Task: estimate the r²SCAN result for Ru at the bcc W Σ5 (210)[001] symmetric tilt GB (ground-state solute position, one solute per 0.90 nm² of boundary).
Answer: solute-to-nearest-W distance for the Ru solute 2.51 Å, Bader charge on the Ru solute atom -0.88 e and ruthenium solute atomic volume from Voronoi analysis 15.3 Å³